First-principles data

wurtzite GaN (space group P63mc), Al on Ga's site next to a vacancy of Ga, charge -2, C1 symmetry, local vibrational mode: the highest of 5 found about its light atoms, mainly a stretch of N-Al by DFT-r2SCAN => harmonic wavenumber shift Δν for ¹⁵N-for-¹⁴N substitution at one nitrogen atom 1.80 Å from the defect's aluminum -21.0 1/cm